Q: What does RPBE on r²SCAN geometries give for Zn in solid solution in titanium disilicide (TiSi₂) (Cmcm) (chemical potentials bounded by the elemental phases or spontaneous vacancy formation, competing compounds not considered) (remark: not checked against measurements)?
A: The activation energy for interstitial diffusion at equilibrium under Ti-rich conditions, referenced to the most stable site is 5.50 eV and the activation energy for interstitial diffusion at equilibrium under Si-rich conditions, referenced to the most stable site is 4.81 eV.

Task: estimate the PBEsol on r²SCAN geometries result for vacancy-assisted palladium migration in rhodium silicide (RhSi) (Pnma) (Si-substitutional, in a pair with V_Si, axes chosen so that c > a > b) (remark: not checked against measurements).
Answer: vacancy–solute binding energy, positive for attraction 0.33 eV